Task: estimate the MACE-MPA-0 (machine-learned potential) result for Mn<sub>2</sub>N (P6<sub>3</sub>/mmc, No. 194) (ε<sub>biax</sub> = +3.6% in the (0001) plane) (remark: without LO-TO splitting).
Answer: top optical phonon 409 cm-1

Q: What does PET-MAD-S 1.6 (machine-learned potential) give for LiZr<sub>3</sub> (Cmcm, No. 63) (remark: without LO-TO splitting)?
A: The top optical phonon is 338 cm-1.

Q: What does DFT (r2SCAN) give for LaEuPo<sub>2</sub> (P4/mmm, No. 123) (sheared by +0.75% between the [001] and [100] axes) (remark: without LO-TO splitting)?
A: The top optical phonon is 123 cm-1.

Task: estimate the DFT (PBEsol) result for MgHgO2 (R-3m) (remark: without LO-TO splitting).
Answer: top optical phonon 669 cm-1

Q: What does r2SCAN+rVV10 give for NbF<sub>4</sub> (I4/mmm, No. 139) (ε_[100] = -2%, uniaxial) (remark: without LO-TO splitting)?
A: The top optical phonon is 612 cm-1.

Q: What does SevenNet-0 (machine-learned potential) give for La2InNiB2N2 (P-4m2) (remark: without LO-TO splitting)?
A: The top optical phonon is 1046 cm-1.

Task: estimate the hybrid DFT (HSE06) result for In2PdNi (P4/mmm) (+6.75% shear strain between [001] and [100]) (remark: without LO-TO splitting).
Answer: top optical phonon 207 cm-1

Q: What does DFT (PBEsol) give for HgCd<sub>2</sub>S<sub>2</sub>Se (Imm2, No. 44) (remark: without LO-TO splitting)?
A: The top optical phonon is 272 cm-1.

Q: What does DFT (r2SCAN) give for Pt<sub>2</sub>Au (I4/mmm, No. 139) (remark: without LO-TO splitting)?
A: The top optical phonon is 158 cm-1.

Task: estimate the DFT (PBEsol) result for Ni<sub>2</sub>In<sub>3</sub> (P-3m1, No. 164) (ε_[11-20] = +0.8%, uniaxial) (remark: without LO-TO splitting).
Answer: top optical phonon 213 cm-1

Task: estimate the DFT (PBEsol) result for CsPbIrH<sub>6</sub> (P3m1, No. 156) (remark: without LO-TO splitting).
Answer: top optical phonon 2026 cm-1

Q: What does DFT (r2SCAN) give for Zr2CrAu (Fm-3m) (remark: doubtful: a missing or small moment may come from starting with too little spin, or none; without LO-TO splitting)?
A: The top optical phonon is 194 cm-1.